In2Sc3GaN6 (Pm) was studied in GW (G₀W₀@r²SCAN), where its calculated bandgap equals 2.3 eV.
Ga₇AlTe₃Se₅ (P3m1) (under biaxial strain of +0.75% in the (0001) plane) was studied in r²SCAN+D3(BJ), where its atomic volume equals 27 Å^3/atom.
Within PET-OMat-S (machine-learned potential), FeNi₂Te₄ (C2/m) (under biaxial strain of +1% in the (100) plane) is found to have a ΔE vs. the undeformed cell of 1.700 meV per atom and an average in-plane stress (σ_xx + σ_yy)/2 (tensile > 0) of 1.292 GPa.
Within PET-OMat-S (machine-learned potential), NiIr₂Cu₅ (Pmmm) is found to have a ΔE_f of 0.1 eV atom⁻¹.